First-principles data

[DFT-r2SCAN] GeSi5N8 [Pm], neutral N vacancy (site 2 of 8), 28-atom cell: net spin magnetisation per cell = 1 Bohr magnetons, largest single-site spin moment (m_max) = 0.076 Bohr magnetons